r2SCAN run on a-In–Ga–Zn–O with cation ratio In:Ga:Zn = 1:2:1, O atom (bonded to 1 In, 1 Ga and 1 Zn; 3.54 Å from the defect) at interstitial H (charge -1; as H on metal; nearest metals Ga at 1.6 Å, Zn at 2.2 Å, Zn at 2.6 Å, Ga at 3.1 Å and Ga at 3.2 Å) (remark: not checked against measurements; a learned potential made the glass; usually not the lowest form at this charge; includes a lasting rearrangement of the glass; without the cell's charged background, about 0.2 eV higher per unit of positive charge; with the core hole its sign may differ) finished: initial-state O 1s binding-energy shift (relative to its element's mean in the defect-free film) = -0.04 eV, initial-state O 1s binding-energy shift (relative to the same atom without the defect) = 0.11 eV
r2SCAN run on amorphous oxide of In and Ga in the atomic ratio 2:1, O atom (of a hydroxyl; neighbours In at 2.21 Å (which has 6 O), In at 2.27 Å (5 O), In at 2.33 Å (5 O); H at 0.973 Å; 0.97 Å from the defect) at interstitial H (charge -1; as a hydroxyl; nearest metals In at 2.6 Å, In at 2.6 Å, In at 2.8 Å, In at 2.9 Å and In at 3.3 Å) (remark: not checked against measurements; a learned potential made the glass; metals trap two of the electrons, and in HSE06 such forms are almost never as stable as charge +1; without the cell's charged background, about 0.2 eV higher per unit of positive charge; with the core hole its sign may differ) finished: initial-state O 1s binding-energy shift (relative to its element's mean in the defect-free film) = 0.71 eV, initial-state O 1s binding-energy shift (relative to the same atom without the defect) = 1.55 eV
r2SCAN run on amorphous In-Ga-Zn oxide (In:Ga:Zn = 4:1:1), O atom (bonded to 4 In; 3.69 Å from the defect) at an O vacancy (charge +2; the missing O was bonded to 2 In and 1 Ga; nearest metals In at 2.0 Å, Ga at 2.1 Å, In at 2.7 Å, Zn at 3.1 Å and Ga at 3.1 Å) (remark: not checked against measurements; a learned potential made the glass; without the cell's charged background, about 0.2 eV higher per unit of positive charge; with the core hole its sign may differ) finished: initial-state O 1s binding-energy shift (relative to its element's mean in the defect-free film) = -0.03 eV, initial-state O 1s binding-energy shift (relative to the same atom without the defect) = -0.07 eV
r2SCAN run on amorphous Ga-Zn oxide (Ga:Zn = 1:5), O atom (bonded to 4 Zn; 3.27 Å from the defect) at an O vacancy (charge +2; the missing O was bonded to 2 Ga and 1 Zn; nearest metals Ga at 1.9 Å, Zn at 2.2 Å, Zn at 3.3 Å, Zn at 3.5 Å and Zn at 3.5 Å) (remark: not checked against measurements; a learned potential made the glass; includes a lasting rearrangement of the glass; without the cell's charged background, about 0.2 eV higher per unit of positive charge; with the core hole its sign may differ) finished: initial-state O 1s binding-energy shift (relative to its element's mean in the defect-free film) = 0.22 eV, initial-state O 1s binding-energy shift (relative to the same atom without the defect) = 0.06 eV
r2SCAN run on a-In–Ga–Zn–O with cation ratio In:Ga:Zn = 1:3:6, O atom (bonded to 4 Zn; 3.22 Å from the defect) at interstitial H (charge -1; as a hydroxyl; nearest metals Zn at 2.4 Å, Ga at 2.4 Å, Zn at 2.5 Å, Zn at 2.6 Å and Ga at 2.6 Å) (remark: not checked against measurements; a learned potential made the glass; metals trap two of the electrons, and in HSE06 such forms are almost never as stable as charge +1; includes a lasting rearrangement of the glass; without the cell's charged background, about 0.2 eV higher per unit of positive charge; with the core hole its sign may differ) finished: initial-state O 1s binding-energy shift (relative to its element's mean in the defect-free film) = -0.21 eV, initial-state O 1s binding-energy shift (relative to the same atom without the defect) = -0.67 eV
r2SCAN run on amorphous oxide of Ga and Zn in the atomic ratio 1:1, O atom (bonded to 2 Ga and 1 Zn; 3.06 Å from the defect) at an O vacancy (charge +2; the missing O was bonded to 2 Ga and 1 Zn; nearest metals Ga at 2.0 Å, Ga at 2.1 Å, Zn at 2.5 Å, Ga at 3.3 Å and Ga at 3.4 Å) (remark: not checked against measurements; a learned potential made the glass; without the cell's charged background, about 0.2 eV higher per unit of positive charge; with the core hole its sign may differ) finished: initial-state O 1s binding-energy shift (relative to its element's mean in the defect-free film) = 0.48 eV, initial-state O 1s binding-energy shift (relative to the same atom without the defect) = 0.39 eV
r2SCAN run on a-In–Ga–Zn–O with cation ratio In:Ga:Zn = 2:1:2, O atom (of a hydroxyl; neighbours Zn at 1.97 Å (which has 4 O), In at 2.10 Å (5 O); H at 0.974 Å; 0.97 Å from the defect) at an O vacancy holding two H (charge +2; as one H on metal and a hydroxyl; the missing O was bonded to 3 In and 1 Zn; nearest metals Zn at 1.9 Å, In at 2.1 Å, In at 2.2 Å, Ga at 3.7 Å and In at 3.8 Å) (remark: not checked against measurements; a learned potential made the glass; without the cell's charged background, about 0.2 eV higher per unit of positive charge; with the core hole its sign may differ) finished: initial-state O 1s binding-energy shift (relative to its element's mean in the defect-free film) = 1.02 eV, initial-state O 1s binding-energy shift (relative to the same atom without the defect) = 1.19 eV
r2SCAN run on amorphous In-Ga-Zn oxide (In:Ga:Zn = 10:1:1), O atom (bonded to 3 In and 1 Zn; 2.99 Å from the defect) at interstitial H (charge -1; as a hydroxyl; nearest metals In at 2.6 Å, In at 2.6 Å, In at 2.8 Å, In at 2.9 Å and Zn at 2.9 Å) (remark: not checked against measurements; a learned potential made the glass; metals trap two of the electrons, and in HSE06 such forms are almost never as stable as charge +1; includes a lasting rearrangement of the glass; without the cell's charged background, about 0.2 eV higher per unit of positive charge; with the core hole its sign may differ) finished: initial-state O 1s binding-energy shift (relative to its element's mean in the defect-free film) = 0.35 eV, initial-state O 1s binding-energy shift (relative to the same atom without the defect) = -0.09 eV
r2SCAN run on amorphous oxide of In and Zn in the atomic ratio 2:1, O atom (bonded to 3 In; 2.91 Å from the defect) at an O vacancy with one H 3.1 Å away (charge -1; as H on metal; the missing O was bonded to 3 In; the metals nearest to the vacant site are In at 1.5 Å, In at 2.1 Å, In at 2.4 Å, Zn at 2.4 Å and In at 3.6 Å) (remark: not checked against measurements; a learned potential made the glass; it may ionize in a larger cell; metals trap two of the electrons, and in HSE06 such forms are almost never as stable as charge +1; includes a lasting rearrangement of the glass; without the cell's charged background, about 0.2 eV higher per unit of positive charge; with the core hole its sign may differ) finished: initial-state O 1s binding-energy shift (relative to its element's mean in the defect-free film) = -0.47 eV, initial-state O 1s binding-energy shift (relative to the same atom without the defect) = -0.05 eV
r2SCAN run on amorphous oxide of In and Ga in the atomic ratio 1:2, O atom (bonded to 2 In and 1 Ga; 2.13 Å from the defect) at an O vacancy with two H 3.5 and 4.1 Å away (charge 0; as two H on metals; the missing O was bonded to 1 In and 2 Ga; the metals nearest to the vacant site are Ga at 2.0 Å, In at 2.0 Å, Ga at 2.3 Å, In at 3.0 Å and In at 3.5 Å) (remark: not checked against measurements; a learned potential made the glass; with the core hole its sign may differ) finished: initial-state O 1s binding-energy shift (relative to its element's mean in the defect-free film) = -0.14 eV, initial-state O 1s binding-energy shift (relative to the same atom without the defect) = 0.00 eV
r2SCAN run on amorphous oxide of Ga and Zn in the atomic ratio 5:1, O atom (bonded to 3 Ga and 1 Zn; to 2 Ga and 1 Zn without the defect; 2.57 Å from the defect) at an O vacancy with one H 2.4 Å away (charge -1; as H on metal; the missing O was bonded to 2 Ga and 1 Zn; the metals nearest to the vacant site are Ga at 1.5 Å, Zn at 1.7 Å, Ga at 2.1 Å, Ga at 2.6 Å and Ga at 2.9 Å) (remark: not checked against measurements; a learned potential made the glass; metals trap two of the electrons; without the cell's charged background, about 0.2 eV higher per unit of positive charge; with the core hole its sign may differ) finished: initial-state O 1s binding-energy shift (relative to its element's mean in the defect-free film) = 0.35 eV, initial-state O 1s binding-energy shift (relative to the same atom without the defect) = 0.35 eV
r2SCAN run on a-In–Ga–Zn–O with cation ratio In:Ga:Zn = 3:2:1, O atom (bonded to 2 In and 1 Zn; 3.15 Å from the defect) at an O vacancy holding two H (charge 0; as two H on metals; the missing O was bonded to 1 In and 2 Ga; nearest metals Ga at 2.1 Å, In at 2.1 Å, Ga at 2.4 Å, Ga at 3.2 Å and In at 3.7 Å) (remark: not checked against measurements; a learned potential made the glass; with the core hole its sign may differ) finished: initial-state O 1s binding-energy shift (relative to its element's mean in the defect-free film) = -0.41 eV, initial-state O 1s binding-energy shift (relative to the same atom without the defect) = 0.11 eV
r2SCAN run on a-In–Ga–Zn–O with cation ratio In:Ga:Zn = 1:1:4, O atom (bonded to 1 In, 1 Ga and 2 Zn; 2.79 Å from the defect) at interstitial H (charge +1; as a hydroxyl; nearest metals Zn at 2.4 Å, Zn at 2.4 Å, Zn at 2.4 Å, Zn at 2.6 Å and In at 2.7 Å) (remark: not checked against measurements; a learned potential made the glass; includes a lasting rearrangement of the glass; without the cell's charged background, about 0.2 eV higher per unit of positive charge; with the core hole its sign may differ) finished: initial-state O 1s binding-energy shift (relative to its element's mean in the defect-free film) = 0.40 eV, initial-state O 1s binding-energy shift (relative to the same atom without the defect) = -0.03 eV
r2SCAN run on a-In–Ga–Zn–O with cation ratio In:Ga:Zn = 2:1:1, O atom (bonded to 2 In and 2 Ga; 3.99 Å from the defect) at an O vacancy with one H 2.9 Å away (charge -1; as H on metal; the missing O was bonded to 2 In, 1 Ga and 1 Zn; the metals nearest to the vacant site are Ga at 1.6 Å, In at 1.9 Å, Zn at 2.3 Å, In at 2.3 Å and Zn at 3.0 Å) (remark: not checked against measurements; a learned potential made the glass; it may ionize in a larger cell; metals trap two of the electrons, and in HSE06 such forms are almost never as stable as charge +1; without the cell's charged background, about 0.2 eV higher per unit of positive charge; with the core hole its sign may differ) finished: initial-state O 1s binding-energy shift (relative to its element's mean in the defect-free film) = 0.18 eV, initial-state O 1s binding-energy shift (relative to the same atom without the defect) = 0.00 eV
r2SCAN run on amorphous oxide of In and Zn in the atomic ratio 1:2, O atom (bonded to 1 In and 3 Zn; 3.05 Å from the defect) at an O vacancy (charge 0; the missing O was bonded to 2 In and 1 Zn; nearest metals In at 1.6 Å, Zn at 1.6 Å, In at 2.1 Å, Zn at 2.9 Å and Zn at 3.2 Å) (remark: not checked against measurements; a learned potential made the glass; with the core hole its sign may differ) finished: initial-state O 1s binding-energy shift (relative to its element's mean in the defect-free film) = 0.24 eV, initial-state O 1s binding-energy shift (relative to the same atom without the defect) = 0.06 eV
r2SCAN run on a-In–Ga–Zn–O with cation ratio In:Ga:Zn = 3:1:2, O atom (bonded to 3 In and 1 Zn; 2.95 Å from the defect) at an O vacancy (charge +2; the missing O was bonded to 4 In; nearest metals In at 2.3 Å, In at 2.4 Å, In at 2.5 Å, In at 2.6 Å and Ga at 3.5 Å) (remark: not checked against measurements; a learned potential made the glass; without the cell's charged background, about 0.2 eV higher per unit of positive charge; with the core hole its sign may differ) finished: initial-state O 1s binding-energy shift (relative to its element's mean in the defect-free film) = 0.61 eV, initial-state O 1s binding-energy shift (relative to the same atom without the defect) = 0.52 eV
r2SCAN run on amorphous In-Ga-Zn oxide (In:Ga:Zn = 1:1:2), O atom (neighbours Ga at 1.87 Å (which has 3 O), Zn at 1.90 Å (4 O), In at 2.06 Å (6 O); 2.95 Å from the defect) at an O vacancy with one H 2.1 Å away (charge -1; as H on metal; the missing O was bonded to 1 Ga and 3 Zn; the metals nearest to the vacant site are Ga at 1.5 Å, Zn at 1.7 Å, Zn at 1.8 Å, Zn at 2.0 Å and Zn at 3.3 Å) (remark: not checked against measurements; a learned potential made the glass; it may ionize in a larger cell; metals trap two of the electrons, and in HSE06 such forms are almost never as stable as charge +1; without the cell's charged background, about 0.2 eV higher per unit of positive charge; with the core hole its sign may differ) finished: initial-state O 1s binding-energy shift (relative to its element's mean in the defect-free film) = -0.71 eV, initial-state O 1s binding-energy shift (relative to the same atom without the defect) = -0.32 eV
r2SCAN run on amorphous oxide of In and Zn in the atomic ratio 5:1, O atom (bonded to 3 In and 1 Zn; to 4 In and 1 Zn without the defect; 3.62 Å from the defect) at an O vacancy holding one H (charge -1; as H on metal; the missing O was bonded to 4 In; nearest metals In at 1.9 Å, In at 2.0 Å, In at 2.3 Å, In at 2.9 Å and Zn at 3.7 Å) (remark: not checked against measurements; a learned potential made the glass; it may ionize in a larger cell; metals trap two of the electrons, and in HSE06 such forms are almost never as stable as charge +1; without the cell's charged background, about 0.2 eV higher per unit of positive charge; with the core hole its sign may differ) finished: initial-state O 1s binding-energy shift (relative to its element's mean in the defect-free film) = -0.47 eV, initial-state O 1s binding-energy shift (relative to the same atom without the defect) = -0.30 eV
r2SCAN run on amorphous In-Ga-Zn oxide (In:Ga:Zn = 5:1:3), O atom (bonded to 3 In and 1 Zn; to 4 In and 1 Zn without the defect; 3.33 Å from the defect) at an O vacancy holding two H (charge +2; as one H on metal and a hydroxyl; the missing O was bonded to 2 In and 2 Zn; nearest metals In at 1.9 Å, Zn at 2.1 Å, Zn at 2.2 Å, In at 2.6 Å and Zn at 3.7 Å) (remark: not checked against measurements; a learned potential made the glass; without the cell's charged background, about 0.2 eV higher per unit of positive charge; with the core hole its sign may differ) finished: initial-state O 1s binding-energy shift (relative to its element's mean in the defect-free film) = -0.01 eV, initial-state O 1s binding-energy shift (relative to the same atom without the defect) = 0.19 eV
r2SCAN run on amorphous oxide of Ga and Zn in the atomic ratio 2:1, O atom (bonded to 2 Ga and 1 Zn; 3.58 Å from the defect) at an O vacancy holding one H (charge +1; as H on metal; the missing O was bonded to 2 Ga and 1 Zn; nearest metals Ga at 1.6 Å, Zn at 2.4 Å, Ga at 2.4 Å, Ga at 3.1 Å and Ga at 3.1 Å) (remark: not checked against measurements; a learned potential made the glass; without the cell's charged background, about 0.2 eV higher per unit of positive charge; with the core hole its sign may differ) finished: initial-state O 1s binding-energy shift (relative to its element's mean in the defect-free film) = 0.30 eV, initial-state O 1s binding-energy shift (relative to the same atom without the defect) = 0.04 eV
r2SCAN run on amorphous InGaZnO4 of low density (5.24 g/cm³), O atom (bonded to 2 In and 2 Zn; 3.10 Å from the defect) at an O vacancy with one H 2.3 Å away (charge +1; as H on metal; the missing O was bonded to 1 In, 1 Ga and 1 Zn; the metals nearest to the vacant site are In at 2.1 Å, Zn at 2.4 Å, Ga at 3.3 Å, In at 3.5 Å and Zn at 3.7 Å) (remark: not checked against measurements; a learned potential made the glass; includes a lasting rearrangement of the glass; without the cell's charged background, about 0.2 eV higher per unit of positive charge; with the core hole its sign may differ) finished: initial-state O 1s binding-energy shift (relative to its element's mean in the defect-free film) = 0.16 eV, initial-state O 1s binding-energy shift (relative to the same atom without the defect) = -0.08 eV
r2SCAN run on amorphous In-Ga-Zn oxide (In:Ga:Zn = 1:4:1), O atom (bonded to 1 In and 2 Ga; 3.51 Å from the defect) at interstitial H (charge +1; as a hydroxyl; nearest metals Zn at 2.4 Å, In at 2.7 Å, In at 2.8 Å, Zn at 2.9 Å and Ga at 3.2 Å) (remark: not checked against measurements; a learned potential made the glass; without the cell's charged background, about 0.2 eV higher per unit of positive charge; with the core hole its sign may differ) finished: initial-state O 1s binding-energy shift (relative to its element's mean in the defect-free film) = 0.09 eV, initial-state O 1s binding-energy shift (relative to the same atom without the defect) = 0.23 eV
r2SCAN run on amorphous oxide of In and Ga in the atomic ratio 1:5, O atom (bonded to 1 In and 2 Ga; 3.66 Å from the defect) at an O vacancy (charge 0; the missing O was bonded to 1 In and 2 Ga; nearest metals Ga at 1.6 Å, Ga at 2.1 Å, In at 2.2 Å, Ga at 3.0 Å and Ga at 3.3 Å) (remark: not checked against measurements; a learned potential made the glass; with the core hole its sign may differ) finished: initial-state O 1s binding-energy shift (relative to its element's mean in the defect-free film) = 0.15 eV, initial-state O 1s binding-energy shift (relative to the same atom without the defect) = -0.22 eV
r2SCAN run on amorphous In-Ga-Zn oxide (In:Ga:Zn = 1:3:2), O atom (bonded to 1 Ga and 2 Zn; 3.07 Å from the defect) at an O vacancy with one H 2.2 Å away (charge -1; as H on metal; the missing O was bonded to 3 Ga; the metals nearest to the vacant site are Ga at 1.6 Å, Ga at 1.6 Å, Ga at 2.5 Å, Ga at 3.2 Å and Ga at 3.3 Å) (remark: not checked against measurements; a learned potential made the glass; metals trap two of the electrons, and in HSE06 such forms are almost never as stable as charge +1; without the cell's charged background, about 0.2 eV higher per unit of positive charge; with the core hole its sign may differ) finished: initial-state O 1s binding-energy shift (relative to its element's mean in the defect-free film) = -0.27 eV, initial-state O 1s binding-energy shift (relative to the same atom without the defect) = 0.01 eV
r2SCAN run on amorphous In₂O₃, O atom (bonded to 4 In; 3.45 Å from the defect) at an O vacancy (charge 0; the missing O was bonded to 4 In; nearest metals In at 1.7 Å, In at 2.0 Å, In at 2.3 Å, In at 2.7 Å and In at 3.4 Å) (remark: not checked against measurements; a learned potential made the glass; with the core hole its sign may differ) finished: initial-state O 1s binding-energy shift (relative to its element's mean in the defect-free film) = -0.06 eV, initial-state O 1s binding-energy shift (relative to the same atom without the defect) = -0.07 eV
r2SCAN run on amorphous oxide of In and Zn in the atomic ratio 1:1, O atom (bonded to 4 Zn; 3.69 Å from the defect) at interstitial H (charge -1; as a hydroxyl; nearest metals In at 2.6 Å, Zn at 2.6 Å, In at 2.6 Å, In at 2.9 Å and Zn at 2.9 Å) (remark: not checked against measurements; a learned potential made the glass; metals trap two of the electrons, and in HSE06 such forms are almost never as stable as charge +1; includes a lasting rearrangement of the glass; without the cell's charged background, about 0.2 eV higher per unit of positive charge; with the core hole its sign may differ) finished: initial-state O 1s binding-energy shift (relative to its element's mean in the defect-free film) = -0.16 eV, initial-state O 1s binding-energy shift (relative to the same atom without the defect) = -0.17 eV
r2SCAN run on a-In–Ga–Zn–O with cation ratio In:Ga:Zn = 2:3:1, O atom (bonded to 1 In and 2 Ga; 2.84 Å from the defect) at interstitial H (charge +1; as a hydroxyl; nearest metals Ga at 2.3 Å, Ga at 2.6 Å, In at 2.6 Å, In at 3.0 Å and Ga at 3.0 Å) (remark: not checked against measurements; a learned potential made the glass; without the cell's charged background, about 0.2 eV higher per unit of positive charge; with the core hole its sign may differ) finished: initial-state O 1s binding-energy shift (relative to its element's mean in the defect-free film) = 0.38 eV, initial-state O 1s binding-energy shift (relative to the same atom without the defect) = 0.11 eV
r2SCAN run on amorphous In-Zn oxide (In:Zn = 1:3), O atom (bonded to 4 Zn; 3.78 Å from the defect) at an O vacancy with one H 4.1 Å away (charge -1; as H on metal; the missing O was bonded to 1 In and 3 Zn; the metals nearest to the vacant site are In at 1.4 Å, Zn at 1.8 Å, Zn at 2.1 Å, Zn at 2.7 Å and Zn at 3.3 Å) (remark: not checked against measurements; a learned potential made the glass; it may ionize in a larger cell; metals trap two of the electrons, and in HSE06 such forms are almost never as stable as charge +1; without the cell's charged background, about 0.2 eV higher per unit of positive charge; with the core hole its sign may differ) finished: initial-state O 1s binding-energy shift (relative to its element's mean in the defect-free film) = -0.45 eV, initial-state O 1s binding-energy shift (relative to the same atom without the defect) = -0.28 eV
r2SCAN run on amorphous oxide of In and Zn in the atomic ratio 1:5, O atom (bonded to 2 In and 2 Zn; 3.57 Å from the defect) at an O vacancy (charge 0; the missing O was bonded to 1 In and 3 Zn; nearest metals In at 2.1 Å, Zn at 2.2 Å, Zn at 2.5 Å, Zn at 2.7 Å and Zn at 3.1 Å) (remark: not checked against measurements; a learned potential made the glass; it may ionize in a larger cell; with the core hole its sign may differ) finished: initial-state O 1s binding-energy shift (relative to its element's mean in the defect-free film) = 0.00 eV, initial-state O 1s binding-energy shift (relative to the same atom without the defect) = -0.12 eV
r2SCAN run on amorphous In-Ga-Zn oxide (In:Ga:Zn = 2:1:3), O atom (bonded to 2 In and 2 Zn; 2.63 Å from the defect) at an O vacancy holding two H (charge +2; as one H on metal and a hydroxyl; the missing O was bonded to 3 In and 1 Zn; nearest metals In at 2.1 Å, In at 2.1 Å, Zn at 2.5 Å, In at 2.6 Å and Zn at 3.2 Å) (remark: not checked against measurements; a learned potential made the glass; without the cell's charged background, about 0.2 eV higher per unit of positive charge; with the core hole its sign may differ) finished: initial-state O 1s binding-energy shift (relative to its element's mean in the defect-free film) = 0.80 eV, initial-state O 1s binding-energy shift (relative to the same atom without the defect) = 0.23 eV
r2SCAN run on amorphous Ga-Zn oxide (Ga:Zn = 1:2), O atom (bonded to 1 Ga and 2 Zn; 3.93 Å from the defect) at an O vacancy (charge +2; the missing O was bonded to 1 Ga and 2 Zn; nearest metals Zn at 2.3 Å, Zn at 2.6 Å, Ga at 2.9 Å, Zn at 3.1 Å and Zn at 3.1 Å) (remark: not checked against measurements; a learned potential made the glass; without the cell's charged background, about 0.2 eV higher per unit of positive charge; with the core hole its sign may differ) finished: initial-state O 1s binding-energy shift (relative to its element's mean in the defect-free film) = 0.22 eV, initial-state O 1s binding-energy shift (relative to the same atom without the defect) = 0.01 eV